[DFT (PBEsol)] rhombohedral ZnAlAsS(11-20) surface (R3m), 9.8 Å thick layer: ionization energy = 5.56 eV
[hybrid DFT (HSE06)] monoclinic dibarium silicate (Ba2SiO4) (P2_1/m), (010) surface plane, 11.4 Å thick layer: ionization energy = 6.18 eV